## 1L-PtTeS/1L-MoSeS
HSE06 with r²SCAN's spin-orbit shift results
theoretical energy gap of MoSeS: 1.94 eV
theoretical energy gap of PtTeS: 1.23 eV

## 1L-SnS2/1L-MgAl2S4
HSE06 with r²SCAN's spin-orbit shift results
theoretical energy gap of MgAl2S4: 3.02 eV
theoretical energy gap of SnS2: 2.46 eV

## 1L-MoO3/1L-HfSeS
HSE06 with r²SCAN's spin-orbit shift results
remark: unreliable, as it has next to no gap
theoretical energy gap of HfSeS: 1.41 eV
theoretical energy gap of MoO3: 3.04 eV

## 1L-HfNCl/1L-SnS2
HSE06 with r²SCAN's spin-orbit shift results
theoretical energy gap of SnS2: 2.46 eV
theoretical energy gap of HfNCl: 3.37 eV

## PtTeS on MoSeTe
HSE06 with r²SCAN's spin-orbit shift results
remark: unreliable, as it has next to no gap
theoretical energy gap of MoSeTe: 1.59 eV
theoretical energy gap of PtTeS: 1.23 eV

## 1L-PtTeS/1L-PdS2
HSE06 with r²SCAN's spin-orbit shift results
theoretical energy gap of PdS2: 2.21 eV
theoretical energy gap of PtTeS: 1.23 eV

## 1L-SnS2/1L-WSe2
HSE06 with r²SCAN's spin-orbit shift results
theoretical energy gap of WSe2: 1.72 eV
theoretical energy gap of SnS2: 2.46 eV

## MoS2 on ZrSeS
HSE06 with r²SCAN's spin-orbit shift results
theoretical energy gap of ZrSeS: 1.38 eV
theoretical energy gap of MoS2: 2.07 eV

## 1L-SiH/1L-PtTeSe
HSE06 with r²SCAN's spin-orbit shift results
theoretical energy gap of PtTeSe: 1.13 eV
theoretical energy gap of SiH: 2.91 eV

## 1L-PtS2/1L-Mo0.25W0.75S2
HSE06 with r²SCAN's spin-orbit shift results
theoretical energy gap of Mo0.25W0.75S2: 2.05 eV
theoretical energy gap of PtS2: 2.62 eV

## 1L-CdI2/1L-SnSe2
HSE06 with r²SCAN's spin-orbit shift results
theoretical energy gap of SnSe2: 1.45 eV
theoretical energy gap of CdI2: 3.12 eV

## 1L-TeO2/1L-GaS
HSE06 with r²SCAN's spin-orbit shift results
theoretical energy gap of GaS: 3.30 eV
theoretical energy gap of TeO2: 3.67 eV

## 1L-BiTeI/1L-MoSi2N4
HSE06 with r²SCAN's spin-orbit shift results
theoretical energy gap of MoSi2N4: 2.40 eV
theoretical energy gap of BiTeI: 1.17 eV

## 1L-MoSe2/1L-HfSeS
HSE06 with r²SCAN's spin-orbit shift results
theoretical energy gap of HfSeS: 1.41 eV
theoretical energy gap of MoSe2: 1.79 eV

## MoTe2 on WTe2
HSE06 with r²SCAN's spin-orbit shift results
theoretical energy gap of WTe2: 1.14 eV
theoretical energy gap of MoTe2: 1.37 eV

## 1L-MoO3/1L-PbI2
HSE06 with r²SCAN's spin-orbit shift results
remark: unreliable, as it has next to no gap
theoretical energy gap of PbI2: 2.54 eV
theoretical energy gap of MoO3: 3.04 eV

## 1L-MoO3/1L-HgI2
HSE06 with r²SCAN's spin-orbit shift results
remark: unreliable, as it has next to no gap
theoretical energy gap of HgI2: 2.56 eV
theoretical energy gap of MoO3: 3.04 eV

## 1L-PtTeS/1L-WS2
HSE06 with r²SCAN's spin-orbit shift results
theoretical energy gap of WS2: 2.04 eV
theoretical energy gap of PtTeS: 1.23 eV

## MoTeS on Mo0.5W0.5Te2
HSE06 with r²SCAN's spin-orbit shift results
theoretical energy gap of Mo0.5W0.5Te2: 1.29 eV
theoretical energy gap of MoTeS: 1.49 eV

## In2Se3-oct on MoSi2N4
HSE06 with r²SCAN's spin-orbit shift results
theoretical energy gap of MoSi2N4: 2.40 eV
theoretical energy gap of In2Se3-oct: 1.50 eV

## 1L-ZrSeS/1L-PdSe2
HSE06 with r²SCAN's spin-orbit shift results
theoretical energy gap of PdSe2: 2.25 eV
theoretical energy gap of ZrSeS: 1.38 eV

## 1L-PtS2/1L-Mo0.75W0.25S2
HSE06 with r²SCAN's spin-orbit shift results
theoretical energy gap of Mo0.75W0.25S2: 2.06 eV
theoretical energy gap of PtS2: 2.62 eV

## WSeS on phosphorene
HSE06 with r²SCAN's spin-orbit shift results
theoretical energy gap of phosphorene: 1.55 eV
theoretical energy gap of WSeS: 1.90 eV

## 1L-PtSe2/1L-MoSTe
HSE06 with r²SCAN's spin-orbit shift results
theoretical energy gap of MoSTe: 1.49 eV
theoretical energy gap of PtSe2: 1.74 eV